Calculated properties

At the r²SCAN's bands with HSE06's correction to the gap (with spin-orbit coupling) level, Lu6Y4Te15 (C2/m) (temperature: 300, carriers: electrons, doping: 19) shows a calculated Eg (with SOC) of 0.94 eV.